{"compound": "Bi2SrO4", "space_group": "R-3m, rhombohedral", "system": "two-dimensional crystal, layer number N = 1", "method": "rVV10", "directionally averaged hole effective mass (harmonic mean) [m_0]": 0.944}
{"compound": "In2Se3S2", "space_group": "Cm, monoclinic", "method": "rev-vdW-DF2", "remark": "doubtful", "directionally averaged hole effective mass (harmonic mean) [m_0]": 0.376}
{"compound": "Na5HCl4", "space_group": "C2/m, monoclinic", "method": "GGA-PBEsol", "remark": "doubtful", "directionally averaged hole effective mass (harmonic mean) [m_0]": 4.388}
{"compound": "ZnBeS2", "space_group": "I-42d, tetragonal", "method": "MS0", "directionally averaged hole effective mass (harmonic mean) [m_0]": 0.702}
{"compound": "ordered HfS0.2Se1.8", "space_group": "Cm, monoclinic", "system": "two-dimensional crystal, layer number N = 1", "method": "r²SCAN+D3(BJ)", "directionally averaged hole effective mass (harmonic mean) [m_0]": 0.202}
{"compound": "IrKS2", "space_group": "P-3m1, trigonal", "method": "r²SCAN+SOC", "directionally averaged hole effective mass (harmonic mean) [m_0]": 1.056}
{"compound": "Y4CaBaO8", "space_group": "F-43m, cubic", "method": "mBJ", "directionally averaged hole effective mass (harmonic mean) [m_0]": 2.086}
{"compound": "Hg2SrZnO4", "space_group": "P2/m", "method": "HSE", "remark": "doubtful", "directionally averaged hole effective mass (harmonic mean) [m_0]": 1.208}
{"compound": "TiHfFeLiO6", "space_group": "R3, rhombohedral", "method": "r²SCAN", "remark": "doubtful", "directionally averaged hole effective mass (harmonic mean) [m_0]": 3.780}
{"compound": "V3PO7", "space_group": "R3m, rhombohedral", "method": "r²SCAN", "remark": "doubtful", "directionally averaged hole effective mass (harmonic mean) [m_0]": 4.091}
{"compound": "SnGe2Si3N8", "space_group": "Cc", "method": "HSE", "remark": "doubtful", "directionally averaged hole effective mass (harmonic mean) [m_0]": 1.312}
{"compound": "GaSF", "space_group": "Pnnm, orthorhombic", "system": "two-dimensional crystal, 3 layers thick", "method": "r²SCAN+D3(BJ)", "remark": "doubtful", "directionally averaged hole effective mass (harmonic mean) [m_0]": 3.726}
{"compound": "CdCaI4", "space_group": "C2/m, monoclinic", "system": "two-dimensional crystal, 2 layers thick", "method": "r²SCAN+D3(BJ)+SOC", "directionally averaged hole effective mass (harmonic mean) [m_0]": 0.568}
{"compound": "Ca3SrBa4Te8", "space_group": "R-3m, rhombohedral", "method": "GGA-PBEsol", "directionally averaged hole effective mass (harmonic mean) [m_0]": 0.331, "energy relative to the composition-weighted average of BaSrTe2 and BaCaTe2 in their R-3m forms [meV/atom]": 3.770}
{"compound": "Au2NaKCs2As2", "space_group": "Pm, monoclinic", "method": "GGA-PBEsol", "directionally averaged hole effective mass (harmonic mean) [m_0]": 1.345}
{"compound": "YLa3O6", "space_group": "Cm, monoclinic", "method": "LDA", "remark": "doubtful", "directionally averaged hole effective mass (harmonic mean) [m_0]": 2.199}